Formula; Symmetry; Case; Method; Theoretical energy gap [eV]
AgAsCaSr; F-43m, No. 216; using the SrCaAgSb cell parameters; HSE06; 0.20